- Ta$_2$AlC MAX phase (space group P6$_3$/mmc): r²SCAN formation energy from the elements -0.59 eV atom⁻¹
- Mg$_3$Fe$_3$(PO$_4$)$_4$ (space group P1): r²SCAN magnetic moment 0.00 μ_B/atom